Calculated properties

Formula	Space group	Case	Theory	Calculated energy gap between occupied and unoccupied states [eV]
BaSr2Ti3O9	P-3m1	Ru substituting for Ti (site 2 of 2), 1 in 6	PBEsol	0.000